First-principles data

DFT (r2SCAN) predicts that an added Cr atom in a-Si3N4 (charge state 0, averaged over cells) (remark: a learned potential made the glass) has a Bader charge of Cr at the transition state of migration of 1.17 e, a total magnetisation at the diffusion saddle point of 4 μB, a first-neighbor distance of Cr at the saddle point for migration of 2.01 Å and a saddle-point strain energy of the amorphous network during migration of 5.07 eV.
DFT (r2SCAN) gives Cr migration by the vacancy mechanism in RuAl in Pm-3m (on Ru's site, paired with a vacancy of Ru) a Bader charge on Cr at the saddle point of 0.26 e, a Cr magnetic moment at the saddle point of 3.22 μB, a relaxation volume ΔV_rel at the transition state of 4.6 Å^3, a closest Cr-Al contact in the saddle-point configuration of 2.64 Å and a closest Cr-Ru contact in the saddle-point configuration of 2.85 Å.